First-principles data

C₅MoNb₂Ta₂ in R-3m by r²SCAN+rVV10 → cell volume per atom 11.0 Å3/atom
HfO₈Si₃ in Fmm2 by GGA-PBE → cell volume per atom 20.6 Å3/atom